Calculated properties

[HSEsol] Al4 Ge2 Rh1 Y1 [R-3m], (11-20) slab, 4.1 Å film (remark: doubtful: it includes the strain energy of another functional's geometry): specific surface energy = 1.32 J m-2
[r2SCAN+rVV10] Bi4 Ge1 Te7 [P-3m1], Ti substitutional on Ge, 1 in 4: lattice parameter a = 4.363 Å, c lattice constant = 24.33 Å, average distance from the dopant site to its 6 nearest neighbors = 2.915 Å, volume change per atom = -0.165 %
[r2SCAN+D3(BJ)-ATM] In2 N1 Ti2 [R-3m]: average DOS within approximately ±0.4 eV of the Fermi level = 0.509 states/eV per atom
[DFT-r2SCAN] Al4 Mo1 Nb1 Pt2 [Pmm2]: lattice parameter a = 3.588 Å, unit-cell parameter b = 4.013 Å, c lattice constant = 8.549 Å
[DFT-HSE06] Mo2 S1 Te7 W2 [P3m1], neutral Te monovacancy (site 3 of 7), 36-atom cell: theoretical widest band gap in the vicinity of the Fermi level = 0.264 eV, theoretical highest occupied to lowest unoccupied eigenvalue gap = 0.264 eV
[DFT-PBEsol] Ni2 P3 Ti4 [Amm2], (010) slab, 21.4 Å film (remark: doubtful: the smearing may have much effect on the result): WF = 3.74 eV
[DFT-r2SCAN] Mg3Bi2 (magnesium bismuthide) [R-3c], (0001) slab, 11.5 Å film: ionization potential = 5.37 eV
[SG4] Fr1 In1 Tl2 [P21/m]: average DOS within approximately ±0.4 eV of the Fermi level = 0.494 states/eV per atom
[DFT (LDA)] Au1 Cu3 Li1 Zr1 [R3m] (remark: doubtful: it includes the strain energy of another functional's geometry): formation energy referenced to the F-43m phases of LiZrCu4 and LiZrAu4 = -53.59 meV per atom
[optPBE-vdW] Al3 Co3 Cu1 [R3m], Hg substitutional on Al (next to 6 Al and 6 Co), 8.33% Hg (remark: doubtful: the result may have an error that comes from the set-up or the analysis): total magnetic moment per cell = 13.82 μ_B
[DFT-r2SCAN] Al4 Ca1 Ni2 Sc1 [Amm2]: average DOS within approximately ±0.2 eV of the Fermi level = 0.482 states/eV per atom
[SevenNet-0 (machine-learned potential)] ZnWO4 [P21/c], (001) surface, 7.7 Å film: specific surface energy = 0.87 J m-2
[HISS] Ga6 Hf1 Sc1 [P4/mmm], neutral Ga monovacancy (next to 8 Ga and 4 Hf), 32-atom cell: average DOS within approximately ±0.4 eV of the Fermi level = 0.271 states/eV per atom
[DFT-PBEsol] Rb2TlAs [Amm2]: V/N = 38.8 A^3/atom
[HSE12s] Ga1 In1 Te3 [Cc], (010) slab, 6.4 Å film: theoretical band gap = 1.37 eV
[DFT-PBEsol] Fe2 Na2 O1 Se2 [I4/mmm], (100) slab, 6.0 Å film: specific surface energy = 0.60 J m-2
[PBE0@PBE] 1T-hafnium disulfide, two-dimensional crystal, 1 layer: E_vac − E_CBM = 4.38 eV
[DFT-r2SCAN] Ag4 Ge2 Sr1 [Cmmm]: E_form = -0.23 eV/atom
[DFT-PBEsol] Au2 Mn1 Pd9 [P4/mmm]: average DOS within approximately ±0.4 eV of the Fermi level = 1.150 states/eV per atom, near-EF spin polarization = 5.81 %, maximum atom-resolved spin moment = 3.929 μ_B
[DFT-PBEsol] Fe1 Pt1 Ru1 V1 [Pmmm] (remark: doubtful): average DOS within approximately ±0.4 eV of the Fermi level = 0.886 states/eV per atom, near-EF spin polarization = -19.81 %, maximum atom-resolved spin moment = 1.797 μ_B
[HISS] ordered PbS0.6Te0.4 [R-3m], (010) slab, 4.3 Å film: ionization potential = 5.15 eV
[DFT (LDA)] Pd2 Y1 Zn4 [P42/mnm], (100) slab, 3.7 Å film (remark: doubtful: it includes the strain energy of another functional's geometry): specific surface energy = 1.61 J m-2
[DFT-HSE06] N5 Ti2 V1 Zr2 [I4mm], (110) slab, 6.5 Å film: average DOS within approximately ±0.2 eV of the Fermi level = 0.273 states/eV per atom
[LAK] Rh3NiZn4 [P4/mmm]: E_form = -0.39 eV/atom